Calculated properties

| Crystal | Symmetry | Theory | Result |
|---|---|---|---|
| HfPTi | P4/nmm, #129 | DFT (LDA) | density of states within about 0.4 eV of the Fermi level 0.540 states/eV per atom |
| Cu$_{2}$P$_{2}$Zr | P$\bar{3}$m1, #164 | WC | calculated band gap 0.0 eV |
| In$_{4}$KPb$_{2}$Rb$_{3}$Sn$_{2}$ | I4mm, #107 | DFT-PBEsol | volume 35 Å³/atom |
| CuLaSn | F$\bar{4}$3m, #216 | DFT-r2SCAN | formation energy -0.7 eV/atom |